Task: estimate the r2SCAN+rVV10 result for a polar o-phase (Pca21) ZrO2 (100) film with 6 layers of metal ions and vacuum on both sides (polar axis c, 1×2 cell, bare, doped with 1 Mg for Zr and 1 O vacancy per 51 Å² cell, dopants in the middle layers) (remark: not checked against measurements; the doped film is only metastable).
Answer: average effective coordination number (ECN) of magnesium atoms 4.8, average Mg bond length 2.052 angstrom, average Bader charge of Mg 1.70 e, minimum distance between Mg and the oxygen vacancy 2.37 angstrom and mean per-bond change in bond vector at large distances from the dopants 0.09 angstrom